DFT results

| Formula | Symmetry | System | Theory | Result |
|---|---|---|---|---|
| ZnInAlSe2S2 | C2, No. 5 | - | DFT-HSE06 | V/N 24.6 Å^3/atom |
| HfMnFeP2 | F222 | - | DFT-HSE06 | theoretical bandgap energy 0.00 eV |
| Ca4GeP | P4/mmm, No. 123 | - | DFT-r2SCAN | resistivity ρ at 300 K 54.5 μΩ·cm |
| BeZn2Te3 | P3m1, No. 156 | - | DFT-r2SCAN | density 5.436 g/cm3; ⟨dNN⟩ 2.547 Å; cell length a 4.219 Å; c 10.35 Å; average distance from the Te site to its 4 nearest neighbors 2.587 Å |
| Cd3Pt4Al | I4/mmm | - | r2SCAN+SOC | electronic density of states near the Fermi level (within about 0.2 eV) 0.237 states/eV per atom |
| SrRuGe3 | I4mm, No. 107 | - | LAK | electronic density of states near the Fermi level (within about 0.2 eV) 0.541 states/eV per atom |
| SnPt2Se6 | P-3m1, No. 164 | at p = 8 GPa | MGGAC | electronic density of states near the Fermi level (within about 0.2 eV) 0.094 states/eV per atom |
| HfNb3 | Fm-3m, No. 225 | - | TPSS | theoretical bandgap energy 0.00 eV |